- monoclinic ordered Sn₀.₅Si₀.₅O₂ [Cc]: r2SCAN average electron effective mass 0.74 m_0
- Zr3Sn3N8 [Imm2]: r2SCAN average electron effective mass 0.23 m_0
- tetragonal ScPb₂NbO₆ [P4/mmm]: revPBE (remark: doubtful) average electron effective mass 0.44 m_0
- orthorhombic NaNO₂ [Imm2], +0.8% strain applied along the [010] axis: r2SCAN average electron effective mass 2.85 m_0
- monoclinic CuGaW₂O₈ [P2], -4.5% biaxial strain parallel to (001): PBE average electron effective mass 1.12 m_0
- monoclinic ordered TiPtS₃.₅Se₀.₅ [Cm]: PBE average electron effective mass 0.44 m_0
- rhombohedral ordered Cd₀.₅Mg₀.₅SnO₃ [R3], +2.4% biaxial strain parallel to (112̄0): PBE+D3 average electron effective mass 0.22 m_0
- ScB5N6 [R32]: PBE+D3(BJ) average electron effective mass 0.69 m_0
- monoclinic ordered Al₀.₅Ga₁.₅O₃ [Cm]: PBEsol average electron effective mass 0.27 m_0
- rhombohedral ordered Sc₀.₅Ga₀.₅N [R3̄m]: mBJ average electron effective mass 0.62 m_0
- monoclinic ordered Ga₀.₇₅Al₀.₂₅N [Pm], -1.5% biaxial strain parallel to (001): PBE average electron effective mass 0.21 m_0
- cubic Ge₃N₄ [I4̄3d]: PBEsol average electron effective mass 0.21 m_0
- trigonal GeBi₂Sb₂Te₇ [P3m1], +0.5% biaxial strain parallel to (0001): rev-vdW-DF2 (remark: doubtful: the gap is so narrow that the bands may be inverted) average electron effective mass 0.11 m_0
- Zn2HfSnN4 [Pc], -0.75% uniaxial strain along [010]: PBE average electron effective mass 0.21 m_0
- monoclinic HfO₂, +1% biaxial strain parallel to (010): PBE average electron effective mass 1.60 m_0
- 15R-SiC [R3m], -1% biaxial strain parallel to (0001): r2SCAN average electron effective mass 0.35 m_0; vs expt.: unstrained SiC (15R, R3m): electron mass = 1 m_e